First-principles data

With DFT-PBE, we obtain for the (0 0 1) face of B1 N2 Sc1 (C2/m) (d_slab = 14.6 Å) a vacuum work function of 4.30 eV.
With DFT (LDA), we obtain for a (001) thin film of Co1 Fe1 (around 8 Å thick, {110} surface in the parent cubic setting) a vacuum work function of 5.20 eV.
With DFT-PBE, we obtain for a Sb-for-Ta substitution in a sheet of Se2 Ta1 (Sb doping level: 8.33%) a vacuum work function of 5.41 eV.
Calculations on the (11-20) surface of CoAg (P-6m2) (8.1 Å film) with DFT-PBE yield a vacuum work function of 4.21 eV.